At the r²SCAN level, SnO2 (Fd-3m) (+3% shear strain between [110] and [001]) shows a mean distance to the nearest neighbour of 2.095 Å, a shortest distance from Sn to its first shell of neighbours of 2.088 Å and a longest distance from Sn to its first shell of neighbours of 2.113 Å.
At the r2SCAN+rVV10 level, Ge2Sb4SeTe7 (No. 6) (strained +1.12% in shear between [010] and [001]) shows a mean distance to the nearest neighbour of 2.945 Å, a shortest distance from Ge to its first shell of neighbours of 2.811 Å and a longest distance from Ge to its first shell of neighbours of 2.816 Å.
According to r2SCAN+rVV10, SnGe3Se3Te (Pm) (+3.38% shear strain between [010] and [100]) has a mean distance to the nearest neighbour of 2.619 Å, a shortest distance from Sn to its first shell of neighbours of 2.786 Å and a longest distance from Sn to its first shell of neighbours of 2.917 Å.
According to r²SCAN, BaAgAsO4 (No. 112) (keeping the BaAgPO4 lattice) has a mean distance to the nearest neighbour of 1.901 Å and a mean distance from the As site to its 4 nearest neighbours of 1.696 Å.